Calculated properties

Compound; Space group; Method; Remark; Total magnetic moment per atom [μB/atom]
Ba5In4Sb6; Pmmn; r2SCAN+rVV10; -; 0.00
Tc5Si; C2/m; DFT-r2SCAN; -; 0.00
Pt3Cd2; P4/m; DFT-r2SCAN; -; 0.00
LaCoSiN; P4/nmm; DFT-r2SCAN; -; 0.00
BaSb2B2O7; R32; DFT-r2SCAN; -; 0.00
Y3InS6; Pnnm; DFT-r2SCAN; -; 0.00
ThMg; P4/nmm; DFT-r2SCAN; -; 0.00
Ba7Au5; C2/m; DFT-r2SCAN; -; 0.00
Cu4Au3Al; Immm; DFT-r2SCAN; -; 0.00
HfBi; Cmcm; vdW-DF3-opt2; -; 0.00
NbTe2; P-6m2; r2SCAN+rVV10; the magnetic order is undecided; 0.14
RuGa2; Fddd; DFT-r2SCAN; -; 0.00
RbMoO(PO4)Cl; P4/nmm; r2SCAN+U; -; 0.00
MnCrF5; C2/c; r2SCAN+U; the magnetic order is undecided; 1.14
La2CuAg; Amm2; DFT-r2SCAN; the magnetic order is undecided; 0.09
KLiZnO2; C2/m; DFT-r2SCAN; -; 0.00